Simulation summary

CoPtAgAl [F-43m], (110) surface, 4.3 Å film; DFT (PBEsol) (remark: doubtful); magnetic moment 0.4 Bohr magnetons per atom
ordered GaTe0.5Se0.5 [R3m], nanosheet, 2 layers; HSE06@PBE (remark: doubtful); electron affinity (EA) 3.6 eV
LaCuOTe [P4/nmm], (100) surface, 6.2 Å film; DFT (PBEsol); average nearest-neighbour interatomic distance 2.397 Å; z_max − z_min of the slab's atomic positions 4.617 Å; shortest interatomic distance 2.234 Å
CuPt-ordered InGaSb2 [R3m], (11-20) surface, 6.6 Å film; PET-OMat-S (machine-learned potential); surface energy 0.4 J/m2